Calculated properties

Within HSE, Cu_Ga + H near the interface of amorphous SiO2 on amorphous InGaZnO4 (2.8 Å from interface 1 on the amorphous InGaZnO4 side) (remark: one site in one model; this method missed its lab check) is found to have an isotropic Cu-63 hyperfine coupling constant of the atom with the largest spin density, charge state 0 of -14.8 MHz.